First-principles data

CaNaP (F-43m)
functional: r2SCAN+D3(BJ)
computed VBM–CBM gap: 2.21 eV